DFT results

With r²SCAN+rVV10, we obtain for one Cl2 molecule in a-SiO2 with a low mass density (at one cell's bottleneck, in a ring of 10 Si and 10 O atoms, centred 2.78 Å from the nearest atom of the undisturbed glass, closest contact Cl to O 2.86 Å) (remark: not checked against measurements; the glass is a bond-switching model) an activation energy of permeability (peak of the lowest-barrier path across the glass, gas-phase reference) of -0.08 eV, a diffusion energy barrier ΔE_diff (top of the easiest pathway through the glass, with the lowest-energy site as zero) of 0.43 eV and a ΔE_ZPE for the barrier to permeation of 0.02 eV.
With RPBE on rescaled r²SCAN geometries, we obtain for the V_Co–Cl complex in cubic CoAl (Pm-3m) (Cl next to 8 Al and 5 Co, including the vacancy's formation, Cl taken from Cl2 gas, removed Co referred to the pure element) (remark: not checked against measurements; run without spin, though r2SCAN would give the crystal moments) an E_sol (no ZPE) of 4.47 eV and a ZPE-corrected solution energy (ZPE from r2SCAN) of 4.49 eV.
With scalar-relativistic r²SCAN, we obtain for a free pair of neutral titanium and vanadium atoms (lowest electronic state found, the interaction energy over the bare nuclei's repulsion) (remark: not checked against measurements; r2SCAN's free Ti atom has a configuration that isn't the lowest in CCSD(T); r2SCAN's free V atom has a configuration that isn't the lowest in CCSD(T)) a ratio of the interatomic potential to the unscreened nuclear Coulomb repulsion at 1.4 Å of 0.000692, a ratio of the interatomic potential to the unscreened nuclear Coulomb repulsion at 1.5 Å of 9.97e-05, a ratio of the interatomic potential to the unscreened nuclear Coulomb repulsion at 1.6 Å of -0.000236 and a ratio of the interatomic potential to the unscreened nuclear Coulomb repulsion at 1.8 Å of -0.000446.
With RPBE, we obtain for the Cu-substituted Σ5 (310)[001] STGB (Ru site) of CsCl-type RuAl (1.18 solute atoms per nm²) (remark: not checked against measurements; the solute's site lies off the boundary plane; the functionals disagree on the sign) a minimum E_seg with respect to an equivalent bulk RuAl site (negative if bound) of -0.05 eV.
With RPBE//rev-vdW-DF2, we obtain for the loss of one Br atom from adsorbed BBr2 to the Mo(321) surface, leaving BBr* and Br* (remark: not checked against measurements) a reaction energy with each species adsorbed separately of -1.98 eV.
With RPBE//rev-vdW-DF2, we obtain for AlCl adsorbed on Cu(111) (remark: the same calculation in rev-vdW-DF2 missed its lab check on binding energies) a Gibbs adsorption energy within the harmonic approximation at 200 °C and 10 Pa of -0.62 eV, a Gibbs adsorption energy within the harmonic approximation at 300 °C and 10 Pa of -0.39 eV and a Gibbs adsorption energy within the harmonic approximation at 400 °C and 10 Pa of -0.16 eV.
Calculations on the aqueous GeF3-OSiH3 + HCl reaction (Ge–O cleavage, SiGe oxide cluster model) (3 further explicit waters, etchant at 1 mol/L, its parts already together, associative path) with LC-ωPBE-D3(BJ)/SMD//B3LYP-D4 (remark: this method missed its lab check) yield a free energy of TS5 (Ge-O bond breaking) at 25 °C with respect to the separated reactants of -2.1 kJ/mol and a free energy of the product complex with respect to the isolated reactants at 25 °C of -29.6 kJ/mol.
Calculations on F(ads) on Ru(0001) predosed with O to 9.8 atoms per nm² (1.02 nm² cell) with rev-vdW-DF2 (remark: this method missed its lab check on clean surfaces) yield an E_ads (negative if bound) of -3.94 eV and a change in adsorbate binding energy from the clean surface (positive = weakened, negative = strengthened) of 0.34 eV.
Calculations on the reaction [C6H3N3]H* + RuO4 → [C6H3N3]ORuO2(OH)* at a full inhibitor layer of benzotriazole (bound by benzotriazole + NH2* → C6H4N3* + NH3; 3.4 per nm²), less one molecule per cell, on amorphous Si3N4, surface groups: 4.3 NH2/nm² + 4.3 NH/nm² (1.16 nm² cell, gas at 10 Pa) with transition-state theory on HSE06-D3(BJ)//r²SCAN+rVV10 (remark: not checked against measurements; its edge-sharing tetrahedra may be unusually reactive; one patch of a glass that a learned potential made; the slab has a lower form; with estimated vibrations) yield a log10 of the net rate per site in s⁻¹ at 150 °C, ignoring competing reactions of -3.6, a log10 of the net rate per site in s⁻¹ at 250 °C, ignoring competing reactions of -2.8 and a log10 of the net rate per site in s⁻¹ at 350 °C, ignoring competing reactions of -2.2.
With r²SCAN+rVV10//rev-vdW-DF2, we obtain for the reaction AlH2(N(CH3)2)* → AlH(N(CH3)2)* + H* on Al-terminated θ-CuAl2(001) (remark: the same calculation in rev-vdW-DF2 missed its lab check) an activation barrier relative to the adsorbed reactant of 0.79 eV and a transition-state energy relative to the gas-phase reactant of -1.78 eV.
Calculations on an O atom (bonded to 4 In; 3.01 Å from the defect) at an O vacancy holding one H (charge -1; as H on metal; the missing O was bonded to 3 In and 1 Zn; nearest metals In at 1.7 Å, In at 2.3 Å, In at 2.5 Å, In at 2.5 Å and Zn at 3.5 Å) in amorphous In-Zn mixed oxide with a molar In-to-Zn ratio of 1:1 with r2SCAN (remark: not checked against measurements; a learned potential made the glass; it may ionize in a larger cell; metals trap two of the electrons, and in HSE06 such forms are almost never as stable as charge +1; without the cell's charged background, about 0.2 eV higher per unit of positive charge; with the core hole its sign may differ) yield a ΔE_B(O 1s, initial state) with respect to the pristine-film O average of 0.29 eV and an O 1s binding energy shift in the initial-state approximation, relative to the same atom without the defect of -0.05 eV.
With HSE06 on r²SCAN+rVV10 geometries, we obtain for non-polar orthorhombic (Pbcn) HfO2 with N on 3.12% of the anion sites and compensating vacancies on 1.56% of the O sites (stress-free, Hf32O61N2 cell) (remark: not checked against measurements) an energy of the highest filled state with respect to the polar Pca2_1 phase's, with the anions as the alignment reference of 0.14 eV and an E_CBM − E_CBM(polar Pca21 phase), aligned at the anions of -0.19 eV.